DFT-r2SCAN run on CaCuAg [Imma] finished: density = 5.983 g/cc, mean nearest-neighbour distance = 2.857 Å, lattice constant a = 5.375 Å, b lattice parameter = 5.677 Å, c-axis lattice parameter = 7.695 Å, average Cu-site bond length (6 nearest neighbors) = 2.724 Å
DFT-r2SCAN run on InAl₄AsSb₄ [#160] finished: density = 4.458 g/cc, mean nearest-neighbour distance = 2.627 Å, lattice constant a = 4.359 Å, c-axis lattice parameter = 53.28 Å, average In-site bond length (4 nearest neighbors) = 2.707 Å
DFT-r2SCAN run on rutile IrO₂ finished: density = 11.70 g/cc, mean nearest-neighbour distance = 1.958 Å, lattice constant a = 4.487 Å, c-axis lattice parameter = 3.162 Å, average nearest-neighbor distance around Ir (CN = 6) = 1.982 Å [expt.: density = 11.7 g/cm³, a = 4.499, c = 3.155 Å (rutile)]
DFT-r2SCAN run on ZnCd₂Al₂Se₆ [#1] finished: density = 4.668 g/cc, mean nearest-neighbour distance = 2.430 Å, lattice constant a = 7.132 Å, b lattice parameter = 7.145 Å, c-axis lattice parameter = 7.736 Å, average nearest-neighbor distance around Zn (CN = 4) = 2.465 Å